[DFT (r2SCAN)] Ca2IrAuN [#123]: plasma frequency = 5.15 eV, rms Fermi velocity = 7.48 ×10⁵ m/s, resistivity times mean free path = 14.7 ×10⁻¹⁶ Ω m², lowest plasma frequency = 3.26 eV, highest plasma frequency = 7.63 eV, resistivity times mean free path along best axis = 7.06 ×10⁻¹⁶ Ω m²
[DFT (r2SCAN)] ScCdSn [#65]: states at Fermi level with spin-orbit coupling = 0.43 per eV per atom
[r2SCAN+U] NaTl2PuI6 [#146]: volume = 45 Å³/atom
[DFT (r2SCAN)] Pt3Sn2 [#63]: absorption of a small sphere in water (400 to 700 nm) = 15 μm²/μm³, absorption of a small sphere in water (700 to 1350 nm) = 5.3 μm²/μm³